Relaxed structures from a DFT study of a Si vacancy near the interface of Si2N2O on Si(001)

They can include metastable forms and reference structures, such as a clean host or a free molecule. Learned potentials proposed many of the starting structures, and made any amorphous part.

A periodic cell (H8N50O25Si160), relaxed in HSE06:
243
Lattice="11.5491 0 0 0 11.5491 0 -0.0578 0.2343 28.0609" pbc="T T T"
O 7.342 7.464 0.099
N 11.346 0.21 0.17
N 3.522 3.3 0.378
Si 9.53 3.884 0.748
Si 6.562 11.481 0.683
Si 1.399 0.308 0.897
Si 5.886 7.608 0.871
Si 1.39 7.729 0.929
Si 9.728 0.077 0.991
Si 5.115 3.668 0.955
Si 10.512 7.753 1.065
Si 2.098 3.99 1.154
Si 1.916 9.78 2.05
Si 5.84 1.786 2.139
Si 5.981 9.627 2.1
Si 5.604 5.68 2.215
Si 9.682 5.805 2.162
Si 9.568 2.035 2.279
Si 9.793 9.655 2.274
Si 1.7 2.053 2.427
Si 1.957 5.942 2.388
Si 3.916 9.727 3.388
Si 3.831 1.879 3.511
Si 7.672 5.785 3.47
Si 7.657 1.971 3.61
Si 7.81 9.592 3.57
Si 0.13 9.719 3.648
Si 0.003 5.687 3.679
Si 3.846 5.875 3.732
Si 11.404 2.009 3.781
Si 3.867 3.822 4.923
Si 7.725 3.914 4.92
Si -0.001 7.717 4.925
Si 7.694 7.684 4.922
Si 3.875 7.862 4.923
Si 3.847 11.555 4.906
Si 7.734 11.557 4.91
Si 0.013 0.054 5.057
Si 0.062 3.846 5.178
Si 5.787 11.588 6.249
Si 5.788 3.923 6.267
Si 1.929 7.699 6.269
Si 9.615 7.727 6.302
Si 5.774 7.789 6.306
Si 9.605 11.576 6.345
Si 9.603 3.912 6.355
Si 1.976 11.567 6.363
Si 2.087 3.698 6.492
Si 5.864 1.986 7.566
Si 1.961 5.757 7.637
Si 5.745 5.834 7.646
Si 1.876 9.608 7.638
Si 9.647 1.978 7.672
Si 9.603 5.825 7.698
Si 5.745 9.718 7.661
Si 9.568 9.656 7.686
Si 2.195 1.732 8.004
Si 0.048 1.957 9.026
Si 7.702 2.013 9.009
Si 0.021 5.78 8.994
Si 3.832 5.845 9.026
Si 7.658 5.839 9.028
Si 7.64 9.727 9.045
Si 11.514 9.673 9.021
Si 3.786 9.78 8.986
Si 3.57 0.404 10.014
Si -0.009 7.712 10.322
Si 3.811 7.814 10.32
Si 7.595 0.135 10.385
Si -0.008 3.88 10.403
Si 7.659 3.911 10.407
Si 7.631 7.778 10.352
Si 11.442 11.619 10.383
Si 3.799 3.977 10.462
Si 5.539 0.277 11.557
Si 9.596 7.739 11.632
Si 9.53 0.11 11.734
Si 1.859 0.215 11.659
Si 1.905 7.784 11.684
Si 5.697 7.78 11.69
Si 1.875 3.925 11.825
Si 5.726 3.921 11.779
Si 9.602 3.9 11.76
Si 9.585 9.667 12.944
Si 1.893 9.789 12.908
Si 5.603 9.802 12.861
Si 1.904 5.907 13.115
Si 5.724 5.869 13.094
Si 9.557 5.873 13.051
Si 1.855 2.014 13.244
Si 5.667 2.035 13.202
Si 9.622 1.992 13.172
Si 7.586 9.624 14.13
Si -0.019 9.866 14.249
Si 3.747 9.738 14.304
Si 7.65 5.82 14.448
Si 11.472 6.024 14.384
Si 7.683 1.962 14.493
Si 3.836 5.826 14.498
Si 3.758 2.006 14.684
Si 11.487 2.057 14.679
Si 11.507 8.038 15.648
Si 7.627 11.401 15.577
Si 3.754 7.84 15.692
Si 7.55 7.819 15.673
Si -0.019 4.211 15.833
Si 7.777 3.924 15.869
Si 3.772 11.464 15.894
Si 11.421 11.513 15.932
Si 3.789 4.02 16.067
Si 9.515 8.274 16.869
Si 5.821 10.713 16.886
Si 5.625 8.201 17.041
Si 1.832 7.888 17.07
Si 9.344 11.148 17.148
Si 5.878 3.68 17.222
Si 9.701 4.456 17.278
Si 1.782 4.657 17.312
Si 1.811 11.118 17.257
O 9.269 1.027 17.995
N 1.677 6.319 18.01
N 1.891 9.46 17.978
N 9.084 9.623 18.033
N 6.078 2.208 18.257
H 10.005 3.393 18.256
Si 9.753 6.62 18.42
O 5.31 7.269 18.398
O 1.488 3.51 18.471
N 1.926 0.667 18.606
N 6.295 4.701 18.615
Si 6.146 0.511 18.723
N 8.251 7.188 19.059
Si 1.722 2.22 19.413
Si 5.487 5.989 19.405
Si 8.838 1.472 19.481
Si 6.633 3.275 19.501
Si 8.294 8.877 19.46
N 11.011 7.062 19.606
N 4.852 11.228 19.603
Si 3.308 0.353 19.709
Si 1.106 6.566 19.665
Si 1.654 9.463 19.685
N 7.488 0.492 19.871
H 7.897 6.701 19.876
O 6.811 9.407 19.921
N 3.363 2.062 19.958
N 8.233 3.027 19.965
N 4.096 5.145 19.982
O 0.081 9.66 20.041
N 2.103 7.914 20.331
O 10.113 1.182 20.436
Si 4.108 3.428 20.649
N 2.526 10.632 20.609
Si 10.838 8.401 20.707
Si 5.51 10.026 20.746
O 5.698 3.136 20.836
N 1.329 5.326 20.774
O 6.256 6.488 20.809
N 0.798 2.502 20.926
N 9.223 8.805 20.924
Si 2.988 5.485 21.228
N 4.727 8.602 21.43
Si 7.493 0.341 21.588
Si 10.839 2.073 21.585
Si 8.428 3.264 21.68
O 10.037 3.497 21.784
Si 1.333 3.91 21.781
Si 3.076 8.136 21.797
N 3.048 3.892 21.864
N 6.026 11.143 21.988
H 7.685 4.434 22.129
Si 5.903 7.454 22.096
O 11.497 8.16 22.175
Si 2.422 10.776 22.285
N 8.708 10.98 22.339
N 8.04 1.769 22.485
N 3.069 6.587 22.504
Si 8.683 9.295 22.472
N 7.17 8.47 22.734
O 1.082 11.438 22.838
O 3.616 11.71 22.751
N 2.575 9.251 22.983
Si 5.138 0.323 23.229
N 10.753 1.423 23.205
Si 9.14 0.717 23.405
N 5.166 2.033 23.388
H 6.039 2.538 23.402
N 0.801 4.259 23.434
N 5.387 6.387 23.463
H 6.8 8.786 23.629
Si 11.088 8.06 23.741
Si 0.814 1.094 23.885
O 7.948 6.047 23.872
N 9.732 9.124 23.906
N 2.197 2.136 23.961
Si 3.778 5.975 23.981
N 10.525 6.488 23.962
Si 3.869 2.605 24.304
N 3.496 4.317 24.435
Si 11.313 5.089 24.43
Si 6.529 5.979 24.62
Si 2.182 9.341 24.642
Si 1.891 3.691 24.677
Si 9.203 5.929 24.84
N 0.872 8.194 24.84
N 5.427 11.359 24.825
H 1.745 10.672 24.94
N 8.539 11.574 24.91
N 9.874 4.346 25.038
H 5.222 10.42 25.134
O 6.56 4.497 25.277
Si 9.218 10.037 25.278
O 0.568 0.713 25.444
N 3.208 6.79 25.398
O 3.435 9.293 25.749
O 6.439 7.149 25.756
N 0.7 5.498 25.864
Si 1.514 6.967 25.869
N 4.137 2.073 25.969
Si 5.438 0.983 26.073
O 8.106 9.191 26.123
N 6.885 1.961 26.152
N 9.81 1.735 26.34
N 1.654 3.228 26.344
O 8.902 6.675 26.251
O 10.427 10.486 26.278
Si 8.275 0.98 26.381
Si 10.99 0.471 26.545
Si 9.776 3.429 26.468
Si 6.898 3.623 26.627
Si 7.701 7.711 26.607
Si 3.542 7.936 26.653
Si 2.956 2.417 27.153
Si 0.82 4.401 27.266
N 8.393 3.87 27.4
N 1.984 7.644 27.396
O 5.473 11.674 27.467
O 5.809 4.206 27.625
N 10.81 3.977 27.71
O 4.7 7.995 27.745
H 10.028 8.075 27.716
O 2.419 0.997 27.795
N 8.163 0.286 28.018

A periodic cell (H8N50O25Si160, net moment 2 μB), relaxed in HSE06:
243
Lattice="11.5491 0 0 0 11.5491 0 -0.0578 0.2343 28.0609" pbc="T T T"
O 7.343 7.461 0.099
N 11.345 0.208 0.169
N 3.521 3.299 0.379
Si 9.53 3.884 0.748
Si 6.561 11.48 0.682
Si 1.398 0.307 0.896
Si 5.886 7.606 0.87
Si 1.389 7.727 0.929
Si 9.727 0.076 0.99
Si 5.114 3.667 0.955
Si 10.512 7.752 1.065
Si 2.097 3.989 1.154
Si 1.915 9.778 2.048
Si 5.839 1.784 2.138
Si 5.979 9.625 2.099
Si 5.603 5.679 2.214
Si 9.68 5.804 2.161
Si 9.567 2.034 2.278
Si 9.793 9.654 2.273
Si 1.698 2.052 2.426
Si 1.956 5.94 2.389
Si 3.915 9.724 3.386
Si 3.829 1.877 3.509
Si 7.67 5.781 3.471
Si 7.657 1.968 3.609
Si 7.811 9.586 3.566
Si 0.13 9.719 3.648
Si 0.001 5.688 3.679
Si 3.846 5.874 3.731
Si 11.402 2.008 3.781
Si 3.867 3.821 4.92
Si 7.72 3.908 4.922
Si -0.002 7.718 4.926
Si 7.692 7.68 4.922
Si 3.874 7.86 4.923
Si 7.739 11.55 4.903
Si 3.848 11.552 4.903
Si 0.014 0.054 5.058
Si 0.057 3.846 5.175
Si 5.794 11.575 6.237
Si 5.782 3.911 6.271
Si 1.929 7.703 6.27
Si 9.613 7.726 6.302
Si 5.772 7.781 6.307
Si 9.606 11.575 6.344
Si 9.599 3.91 6.355
Si 1.98 11.572 6.364
Si 2.083 3.708 6.484
Si 5.855 1.962 7.561
Si 1.957 5.761 7.637
Si 5.739 5.825 7.648
Si 1.876 9.612 7.639
Si 9.644 1.976 7.673
Si 9.599 5.823 7.699
Si 5.746 9.712 7.659
Si 9.568 9.655 7.686
Si 2.195 1.749 7.996
Si 0.048 1.96 9.027
Si 7.695 2.008 9.007
Si 0.017 5.78 8.994
Si 3.826 5.839 9.028
Si 7.654 5.836 9.028
Si 7.639 9.724 9.045
Si 11.513 9.674 9.021
Si 3.788 9.781 8.986
Si 3.587 0.405 10.022
Si -0.011 7.713 10.323
Si 3.808 7.812 10.32
Si 7.599 0.132 10.385
Si -0.015 3.882 10.406
Si 7.649 3.907 10.406
Si 7.629 7.775 10.352
Si 11.446 11.621 10.382
Si 3.774 3.97 10.467
Si 5.547 0.275 11.566
Si 9.594 7.738 11.632
Si 9.534 0.11 11.733
Si 1.864 0.221 11.657
Si 1.903 7.786 11.685
Si 5.695 7.778 11.69
Si 1.861 3.933 11.838
Si 5.713 3.918 11.776
Si 9.593 3.899 11.759
Si 9.585 9.667 12.943
Si 1.893 9.793 12.907
Si 5.603 9.798 12.864
Si 1.897 5.913 13.123
Si 5.718 5.866 13.093
Si 9.553 5.872 13.051
Si 1.851 2.016 13.247
Si 5.665 2.037 13.205
Si 9.62 1.992 13.172
Si 7.586 9.623 14.131
Si -0.019 9.867 14.248
Si 3.745 9.739 14.305
Si 7.645 5.819 14.447
Si 11.464 6.026 14.389
Si 7.682 1.963 14.495
Si 3.832 5.827 14.5
Si 3.755 2.006 14.686
Si 11.484 2.057 14.681
Si 11.504 8.041 15.649
Si 7.625 11.401 15.576
Si 3.752 7.84 15.694
Si 7.548 7.818 15.674
Si -0.022 4.211 15.835
Si 7.775 3.924 15.87
Si 3.771 11.464 15.895
Si 11.418 11.513 15.933
Si 3.787 4.021 16.068
Si 9.514 8.274 16.87
Si 5.82 10.713 16.886
Si 5.623 8.201 17.041
Si 1.83 7.888 17.07
Si 9.342 11.147 17.148
Si 5.876 3.679 17.222
Si 9.699 4.455 17.28
Si 1.78 4.656 17.312
Si 1.809 11.117 17.258
O 9.267 1.026 17.995
N 1.675 6.319 18.01
N 1.889 9.46 17.978
N 9.081 9.622 18.033
N 6.077 2.207 18.257
H 10.002 3.393 18.259
Si 9.752 6.62 18.421
O 5.311 7.269 18.399
O 1.486 3.51 18.471
N 1.924 0.667 18.607
N 6.294 4.7 18.615
Si 6.144 0.51 18.724
N 8.249 7.187 19.061
Si 1.721 2.219 19.413
Si 5.487 5.988 19.405
Si 8.837 1.471 19.482
Si 6.632 3.275 19.501
Si 8.292 8.876 19.461
N 11.009 7.061 19.607
N 4.851 11.227 19.605
Si 3.307 0.352 19.71
Si 1.104 6.565 19.666
Si 1.652 9.462 19.685
N 7.487 0.49 19.872
H 7.898 6.7 19.88
O 6.809 9.406 19.921
N 3.362 2.062 19.958
N 8.231 3.026 19.965
N 4.094 5.144 19.981
O 0.079 9.659 20.041
N 2.102 7.913 20.331
O 10.112 1.181 20.436
Si 4.107 3.427 20.648
N 2.523 10.631 20.609
Si 10.836 8.401 20.707
Si 5.509 10.025 20.747
O 5.697 3.135 20.836
N 1.327 5.325 20.774
O 6.254 6.486 20.81
N 0.797 2.501 20.927
N 9.221 8.804 20.925
Si 2.987 5.484 21.228
N 4.725 8.601 21.43
Si 7.492 0.34 21.588
Si 10.838 2.073 21.585
Si 8.426 3.263 21.68
O 10.036 3.497 21.785
Si 1.332 3.91 21.781
Si 3.075 8.136 21.797
N 3.047 3.891 21.864
N 6.026 11.142 21.988
H 7.684 4.432 22.13
Si 5.902 7.453 22.097
O 11.497 8.16 22.176
Si 2.421 10.775 22.286
N 8.708 10.979 22.339
N 8.039 1.768 22.485
N 3.068 6.586 22.503
Si 8.681 9.294 22.472
N 7.168 8.471 22.734
O 3.616 11.709 22.748
O 1.081 11.435 22.839
N 2.574 9.25 22.983
Si 5.137 0.322 23.229
N 10.752 1.422 23.205
Si 9.139 0.716 23.405
N 5.165 2.032 23.388
H 6.04 2.535 23.403
N 0.801 4.259 23.434
N 5.386 6.387 23.463
H 6.791 8.798 23.622
Si 11.088 8.059 23.742
Si 0.813 1.093 23.886
O 7.947 6.046 23.871
N 9.73 9.123 23.907
N 2.197 2.135 23.96
Si 3.777 5.974 23.98
N 10.525 6.487 23.962
Si 3.869 2.604 24.304
N 3.496 4.317 24.435
Si 11.312 5.088 24.431
Si 6.528 5.979 24.62
Si 2.182 9.341 24.643
Si 1.89 3.69 24.677
Si 9.202 5.928 24.84
N 0.871 8.194 24.841
N 5.425 11.359 24.825
H 1.749 10.674 24.941
N 8.538 11.572 24.91
N 9.874 4.345 25.038
H 5.222 10.419 25.135
O 6.559 4.497 25.277
Si 9.217 10.036 25.278
O 0.568 0.713 25.445
N 3.207 6.789 25.397
O 3.435 9.292 25.749
O 6.439 7.149 25.756
N 0.699 5.498 25.864
Si 1.513 6.967 25.869
N 4.137 2.073 25.97
Si 5.437 0.983 26.073
O 8.107 9.19 26.125
N 6.884 1.96 26.151
N 9.809 1.734 26.34
N 1.653 3.228 26.344
O 8.902 6.674 26.251
O 10.426 10.486 26.277
Si 8.274 0.979 26.381
Si 10.989 0.47 26.544
Si 9.775 3.428 26.468
Si 6.897 3.623 26.627
Si 7.701 7.71 26.607
Si 3.542 7.934 26.653
Si 2.955 2.416 27.153
Si 0.819 4.401 27.266
N 8.393 3.869 27.4
N 1.984 7.643 27.396
O 5.472 11.673 27.467
O 5.808 4.204 27.624
N 10.809 3.976 27.709
O 4.701 7.992 27.743
H 10.027 8.077 27.716
O 2.417 0.997 27.794
N 8.162 0.284 28.018

A periodic cell (H8N50O25Si160, charge -1, net moment 1 μB), relaxed in HSE06:
243
Lattice="11.5491 0 0 0 11.5491 0 -0.0578 0.2343 28.0609" pbc="T T T"
O 7.327 7.464 0.098
N 11.329 0.194 0.173
N 3.509 3.286 0.38
Si 6.544 11.469 0.689
Si 9.515 3.867 0.755
Si 1.384 0.293 0.904
Si 5.872 7.599 0.879
Si 1.366 7.71 0.937
Si 9.707 0.058 0.996
Si 5.101 3.652 0.965
Si 10.476 7.736 1.076
Si 2.085 3.971 1.163
Si 5.958 9.615 2.112
Si 1.894 9.762 2.061
Si 5.819 1.769 2.151
Si 5.582 5.669 2.22
Si 9.638 5.783 2.169
Si 9.539 2.012 2.283
Si 9.76 9.638 2.288
Si 1.683 2.034 2.436
Si 1.94 5.923 2.399
Si 3.896 9.716 3.409
Si 3.811 1.861 3.53
Si 7.627 5.729 3.506
Si 7.634 1.938 3.628
Si 7.776 9.573 3.598
Si 11.515 5.686 3.664
Si 3.833 5.857 3.748
Si 0.102 9.702 3.653
Si 11.376 1.988 3.776
Si 3.84 3.803 4.947
Si 7.682 7.644 4.931
Si -0.009 7.703 4.939
Si 3.868 7.845 4.943
Si 3.831 11.542 4.937
Si 7.629 3.851 4.984
Si 7.686 11.535 4.951
Si 11.534 3.854 5.137
Si 11.534 11.581 5.058
Si 1.926 7.706 6.298
Si 5.771 7.716 6.324
Si 9.605 7.714 6.314
Si 5.752 11.574 6.322
Si 1.985 3.735 6.419
Si 5.702 3.769 6.394
Si 9.549 3.904 6.35
Si 1.94 11.585 6.366
Si 9.581 11.566 6.352
Si 1.948 5.744 7.644
Si 9.574 1.979 7.669
Si 5.727 5.752 7.668
Si 9.588 5.809 7.707
Si 1.883 9.633 7.666
Si 9.579 9.649 7.697
Si 5.783 9.654 7.666
Si 2.05 1.835 7.905
Si 5.616 1.841 7.862
Si 3.835 9.534 8.949
Si 7.662 1.981 9.017
Si 11.513 1.98 8.997
Si 3.822 5.65 9.048
Si 0.011 5.779 9.001
Si 7.649 5.808 9.046
Si 11.523 9.69 9.041
Si 7.666 9.715 9.071
Si 3.801 1.469 9.685
Si 3.825 7.638 10.321
Si 0.008 7.717 10.325
Si 7.666 0.123 10.422
Si 11.52 0.106 10.381
Si -0.005 3.882 10.411
Si 7.653 3.881 10.426
Si 7.644 7.755 10.359
Si 3.802 3.74 10.498
Si 5.568 0.33 11.482
Si 2.052 0.385 11.454
Si 9.614 7.739 11.636
Si 9.612 0.111 11.733
Si 1.929 7.82 11.682
Si 5.71 7.778 11.696
Si 5.732 3.927 11.822
Si 9.608 3.9 11.767
Si 1.878 3.948 11.854
Si 5.626 9.849 12.803
Si 1.98 9.923 12.774
Si 9.629 9.674 12.942
Si 1.913 5.941 13.117
Si 5.746 5.879 13.111
Si 9.574 5.875 13.055
Si 1.87 2.016 13.227
Si 5.715 2.023 13.211
Si 9.652 1.991 13.177
Si 7.603 9.636 14.095
Si 0.066 9.905 14.184
Si 3.773 9.77 14.257
Si 11.489 6.037 14.388
Si 7.717 1.97 14.505
Si 3.848 5.846 14.499
Si 7.671 5.827 14.458
Si 3.781 2.017 14.665
Si 11.516 2.065 14.678
Si -0.002 8.078 15.612
Si 7.647 11.401 15.562
Si 7.573 7.84 15.657
Si 3.769 7.872 15.667
Si 0.001 4.218 15.831
Si 7.807 3.929 15.876
Si 3.789 11.476 15.875
Si 11.444 11.518 15.911
Si 3.807 4.028 16.056
Si 9.547 8.3 16.842
Si 5.837 10.723 16.868
Si 5.642 8.214 17.022
Si 1.853 7.903 17.055
Si 9.364 11.155 17.131
Si 5.894 3.688 17.211
Si 1.829 11.127 17.243
Si 9.725 4.466 17.281
Si 1.803 4.664 17.302
O 9.284 1.032 17.988
N 1.696 6.332 18.002
N 1.904 9.471 17.977
N 9.107 9.635 18.028
N 6.084 2.214 18.255
H 10.03 3.422 18.28
Si 9.776 6.637 18.393
O 5.322 7.275 18.384
O 1.508 3.523 18.473
N 1.939 0.675 18.601
N 6.303 4.706 18.614
Si 6.154 0.513 18.709
N 8.269 7.201 19.034
Si 1.734 2.226 19.406
Si 5.495 5.998 19.393
Si 8.307 8.886 19.444
Si 8.845 1.473 19.472
Si 6.637 3.28 19.496
N 11.025 7.074 19.593
N 4.861 11.231 19.597
Si 3.318 0.358 19.704
Si 1.118 6.575 19.651
Si 1.664 9.47 19.679
H 7.916 6.704 19.845
N 7.495 0.493 19.864
O 6.822 9.409 19.921
N 3.371 2.066 19.963
N 8.236 3.027 19.963
N 4.104 5.154 19.982
O 0.094 9.669 20.051
N 2.113 7.921 20.328
O 10.116 1.185 20.435
Si 4.114 3.436 20.646
N 2.535 10.639 20.609
Si 10.847 8.404 20.699
Si 5.517 10.029 20.736
O 5.704 3.143 20.835
N 1.333 5.335 20.767
O 6.264 6.496 20.8
N 0.802 2.509 20.921
N 9.23 8.807 20.915
Si 2.992 5.493 21.223
N 4.733 8.607 21.428
Si 7.497 0.344 21.579
Si 10.844 2.076 21.581
Si 8.43 3.263 21.675
O 10.039 3.498 21.785
Si 1.335 3.919 21.773
Si 3.081 8.142 21.794
N 3.051 3.9 21.861
N 6.029 11.147 21.983
H 7.689 4.432 22.127
Si 5.908 7.455 22.091
O 11.496 8.148 22.172
Si 2.425 10.78 22.284
N 8.71 10.98 22.333
N 8.041 1.769 22.483
N 3.069 6.593 22.502
Si 8.687 9.295 22.461
N 7.179 8.463 22.732
O 1.084 11.438 22.839
O 3.618 11.711 22.757
N 2.575 9.253 22.982
Si 5.142 0.323 23.228
N 10.753 1.423 23.202
Si 9.139 0.716 23.401
N 5.163 2.033 23.392
H 6.036 2.54 23.409
N 0.801 4.264 23.43
N 5.385 6.385 23.46
H 6.82 8.766 23.635
Si 11.084 8.052 23.737
Si 0.81 1.093 23.887
O 7.942 6.035 23.876
N 9.732 9.122 23.899
N 2.191 2.138 23.961
Si 3.774 5.975 23.979
N 10.517 6.483 23.965
Si 3.863 2.602 24.307
N 3.493 4.316 24.437
Si 11.307 5.083 24.43
Si 6.521 5.973 24.622
Si 2.175 9.335 24.64
Si 1.885 3.693 24.679
Si 9.196 5.921 24.845
N 0.868 8.184 24.835
N 5.425 11.354 24.823
H 1.729 10.663 24.941
N 8.534 11.568 24.905
N 9.87 4.338 25.039
H 5.221 10.413 25.129
O 6.544 4.492 25.282
Si 9.214 10.032 25.271
O 0.557 0.711 25.445
N 3.201 6.787 25.399
O 6.432 7.145 25.755
O 3.423 9.289 25.752
N 0.694 5.488 25.864
Si 1.506 6.959 25.87
N 4.125 2.062 25.971
Si 5.428 0.974 26.075
O 8.102 9.181 26.113
N 6.874 1.952 26.15
N 9.799 1.726 26.341
N 1.645 3.222 26.344
O 8.892 6.665 26.255
O 10.421 10.478 26.271
Si 8.264 0.97 26.382
Si 10.98 0.463 26.548
Si 9.766 3.42 26.47
Si 6.886 3.613 26.631
Si 7.693 7.706 26.609
Si 3.528 7.932 26.66
Si 2.942 2.405 27.157
Si 0.81 4.391 27.272
N 8.382 3.862 27.397
N 1.968 7.636 27.398
O 5.458 11.663 27.467
O 5.796 4.187 27.632
N 10.797 3.968 27.712
O 4.689 7.986 27.746
H 10.001 8.079 27.724
O 2.398 0.986 27.794
N 8.146 0.27 28.014

A periodic cell (H8N50O25Si160, charge -1, net moment 1 μB), relaxed in HSE06:
243
Lattice="11.5491 0 0 0 11.5491 0 -0.0578 0.2343 28.0609" pbc="T T T"
O 7.341 7.462 0.099
N 11.351 0.209 0.172
N 3.526 3.299 0.379
Si 6.563 11.484 0.694
Si 9.537 3.881 0.76
Si 1.405 0.305 0.905
Si 5.885 7.608 0.88
Si 1.396 7.724 0.941
Si 9.732 0.076 0.999
Si 5.119 3.664 0.965
Si 10.519 7.747 1.071
Si 2.103 3.984 1.164
Si 5.982 9.626 2.108
Si 1.924 9.777 2.059
Si 5.844 1.785 2.153
Si 5.606 5.678 2.224
Si 9.685 5.801 2.173
Si 9.571 2.032 2.288
Si 9.795 9.65 2.277
Si 1.707 2.047 2.438
Si 1.966 5.935 2.401
Si 3.923 9.734 3.405
Si 3.834 1.877 3.532
Si 7.673 5.774 3.482
Si 7.665 1.97 3.622
Si 7.814 9.597 3.578
Si 0.009 5.68 3.69
Si 0.133 9.719 3.653
Si 11.409 2.007 3.789
Si 3.853 5.861 3.752
Si 7.709 3.909 4.941
Si 0.001 7.715 4.931
Si 7.693 7.682 4.922
Si 3.881 7.857 4.928
Si 3.875 11.557 4.935
Si 7.722 11.555 4.924
Si 3.895 3.812 4.957
Si 0.018 0.051 5.066
Si 0.072 3.84 5.194
Si 5.806 0.113 6.297
Si 5.806 3.836 6.33
Si 1.934 7.697 6.274
Si 9.613 7.727 6.305
Si 5.779 7.786 6.314
Si 9.605 11.581 6.343
Si 9.603 3.905 6.354
Si 1.983 11.574 6.37
Si 2.099 3.681 6.514
Si 1.965 5.752 7.64
Si 5.747 5.81 7.63
Si 1.878 9.611 7.638
Si 5.747 9.737 7.641
Si 9.616 1.978 7.681
Si 9.599 5.819 7.697
Si 9.564 9.661 7.685
Si 5.613 1.973 7.767
Si 2.182 1.718 8.044
Si 7.643 2.014 8.945
Si 0.018 1.953 9.01
Si 0.019 5.778 8.992
Si 3.842 5.843 9.024
Si 7.651 5.835 9.027
Si 7.631 9.735 9.043
Si 11.511 9.677 9.02
Si 3.793 9.803 8.977
Si 3.561 0.467 9.955
Si -0.01 7.713 10.318
Si 3.813 7.827 10.306
Si 7.629 7.78 10.343
Si 7.591 0.16 10.365
Si -0.013 3.872 10.396
Si 3.802 3.943 10.425
Si 7.658 3.889 10.385
Si 11.435 11.625 10.384
Si 5.524 0.29 11.528
Si 1.871 0.22 11.634
Si 9.593 7.741 11.626
Si 9.518 0.109 11.724
Si 9.595 3.901 11.748
Si 1.909 7.789 11.675
Si 5.695 7.788 11.683
Si 1.881 3.922 11.807
Si 5.723 3.923 11.759
Si 5.598 9.818 12.844
Si 9.579 9.67 12.938
Si 1.89 9.8 12.895
Si 9.553 5.872 13.042
Si 1.902 5.905 13.1
Si 5.72 5.87 13.079
Si 1.851 2.012 13.229
Si 5.664 2.039 13.186
Si 9.62 1.993 13.162
Si 7.577 9.628 14.12
Si -0.02 9.868 14.239
Si 3.744 9.742 14.293
Si 7.644 5.824 14.438
Si 11.471 6.024 14.374
Si 7.679 1.966 14.482
Si 3.834 5.828 14.486
Si 3.755 2.008 14.67
Si 11.487 2.058 14.669
Si 11.505 8.04 15.639
Si 7.625 11.405 15.569
Si 3.751 7.843 15.682
Si 7.546 7.823 15.665
Si -0.021 4.211 15.825
Si 7.774 3.927 15.86
Si 3.77 11.467 15.885
Si 11.419 11.515 15.925
Si 3.787 4.021 16.057
Si 9.512 8.276 16.862
Si 5.819 10.716 16.878
Si 5.622 8.202 17.033
Si 1.83 7.889 17.062
Si 9.342 11.149 17.14
Si 5.876 3.681 17.214
Si 9.699 4.458 17.269
Si 1.781 4.656 17.304
Si 1.81 11.12 17.25
O 9.268 1.026 17.995
N 1.677 6.319 18.007
N 1.89 9.461 17.977
N 9.081 9.625 18.032
N 6.076 2.208 18.256
H 9.999 3.4 18.255
Si 9.752 6.622 18.412
O 5.31 7.271 18.397
O 1.488 3.512 18.471
N 1.925 0.668 18.606
N 6.293 4.701 18.613
Si 6.144 0.509 18.719
N 8.252 7.188 19.062
Si 1.721 2.221 19.41
Si 5.487 5.99 19.4
Si 8.836 1.471 19.479
Si 6.631 3.275 19.497
Si 8.294 8.878 19.457
N 11.011 7.063 19.603
N 4.851 11.229 19.606
Si 3.307 0.353 19.707
Si 1.105 6.565 19.66
Si 1.654 9.462 19.682
N 7.486 0.491 19.872
H 7.904 6.701 19.882
O 6.811 9.407 19.925
N 3.361 2.062 19.96
N 8.23 3.027 19.965
N 4.095 5.146 19.981
O 0.082 9.66 20.045
N 2.104 7.914 20.33
O 10.111 1.184 20.437
Si 4.107 3.429 20.647
N 2.525 10.632 20.61
Si 10.838 8.399 20.705
Si 5.51 10.028 20.746
O 5.697 3.137 20.834
N 1.328 5.328 20.774
O 6.252 6.488 20.808
N 0.797 2.504 20.926
N 9.223 8.806 20.923
Si 2.987 5.486 21.226
N 4.727 8.604 21.432
Si 7.493 0.341 21.587
Si 10.838 2.075 21.585
Si 8.424 3.263 21.679
O 10.033 3.498 21.785
Si 1.332 3.912 21.781
Si 3.075 8.137 21.796
N 3.048 3.893 21.863
N 6.026 11.143 21.99
H 7.681 4.431 22.129
Si 5.903 7.454 22.096
O 11.495 8.156 22.175
Si 2.421 10.775 22.286
N 8.708 10.98 22.34
N 8.039 1.769 22.486
N 3.071 6.588 22.503
Si 8.684 9.295 22.471
N 7.173 8.467 22.734
O 1.083 11.44 22.839
O 3.616 11.705 22.755
N 2.571 9.249 22.983
Si 5.138 0.323 23.232
N 10.752 1.423 23.204
Si 9.139 0.717 23.408
N 5.163 2.034 23.387
H 6.038 2.536 23.407
N 0.801 4.26 23.434
N 5.389 6.386 23.463
H 6.806 8.777 23.633
Si 11.089 8.057 23.743
Si 0.814 1.096 23.887
O 7.949 6.043 23.871
N 9.733 9.124 23.906
N 2.197 2.139 23.962
Si 3.779 5.975 23.982
N 10.525 6.486 23.965
Si 3.868 2.605 24.308
N 3.497 4.318 24.436
Si 11.314 5.088 24.434
Si 6.531 5.98 24.623
Si 2.181 9.338 24.644
Si 1.89 3.694 24.683
Si 9.203 5.925 24.843
N 0.872 8.189 24.841
N 5.429 11.362 24.827
H 1.742 10.669 24.94
N 8.54 11.573 24.912
N 9.876 4.344 25.041
H 5.225 10.423 25.138
O 6.562 4.502 25.284
Si 9.222 10.038 25.28
O 0.569 0.714 25.445
N 3.211 6.793 25.397
O 3.434 9.293 25.749
O 6.443 7.157 25.75
N 0.709 5.491 25.862
Si 1.517 6.964 25.874
N 4.139 2.073 25.971
Si 5.442 0.986 26.078
N 6.889 1.963 26.149
O 8.113 9.19 26.126
N 9.813 1.735 26.338
N 1.657 3.225 26.347
O 8.901 6.672 26.252
O 10.433 10.487 26.273
Si 8.278 0.981 26.388
Si 9.778 3.428 26.474
Si 10.994 0.471 26.55
Si 6.902 3.624 26.635
Si 7.703 7.711 26.611
Si 3.543 7.936 26.658
Si 2.96 2.416 27.16
Si 0.826 4.398 27.275
N 8.397 3.869 27.404
N 1.987 7.64 27.398
O 5.478 11.677 27.47
O 5.81 4.201 27.629
N 10.813 3.978 27.71
O 4.706 7.995 27.742
H 10.043 8.067 27.718
O 2.421 0.995 27.795
N 8.166 0.288 28.021
